Q: What does r2SCAN meta-GGA give for RbBiF6 (R-3)?
A: The nearest neighbours (Bi–F) is 2.01 Å and the nearest neighbours (Rb–F) is 2.95 Å.

Q: What does r2SCAN+SOC give for Se2O3F2 (#2)?
A: The valence spin splitting is 0.00 meV, the valence spin splitting coefficient α is 0.00 eV Å, the conduction spin splitting is 0.00 meV and the conduction spin splitting coefficient α is 0.00 eV Å.